Computed values

At the r²SCAN level, Na5AuO4 (space group C2/m) (at 600 K) shows a κ$_{lat}$ (a axis) of 3.4 W/(m K), a lattice thermal conductivity κ$_{l}$ in the b direction of 2.9 W/(m K) and a κ$_{L}$ along c of 3.5 W/(m K).
According to r²SCAN, Y$_{2}$Te$_{4}$O$_{11}$ (space group C2/c, no. 15) (temperature: 300 K) has a phononic part of the thermal conductivity of 2.6 W/(m K), a phonon thermal conductivity of the isotopically pure crystal of 2.6 W/(m K), a phonon thermal conductivity for a grain size of 100 nm of 1.9 W/(m K), a thermal diffusivity of the lattice of 1.1 mm²/s, a ρc_v of 2.25 MJ/(m³ K) and an anharmonic phonon linewidth as a percentage of phonon frequency (weighted by heat capacity) of 2.4.
According to r²SCAN+rVV10, calcium bismuth selenide (CaBi$_{2}$Se$_{4}$) (space group R$\bar{3}$m, no. 166) (temperature: 300 K) has a phononic part of the thermal conductivity of 2.4 W/(m K), a phonon thermal conductivity of the isotopically pure crystal of 2.4 W/(m K), a phonon thermal conductivity for a grain size of 100 nm of 1.7 W/(m K), a thermal diffusivity of the lattice of 1.7 mm²/s, a ρc_v of 1.42 MJ/(m³ K) and an anharmonic phonon linewidth as a percentage of phonon frequency (weighted by heat capacity) of 2.3.
According to r²SCAN, LiSrBO$_{3}$ (space group P2$_{1}$/c, no. 14) (temperature: 300 K) has a κ$_{lat}$ (a axis) of 2.4 W/(m K), a lattice thermal conductivity κ$_{l}$ in the b direction of 3.6 W/(m K) and a κ$_{L}$ along c of 2.8 W/(m K).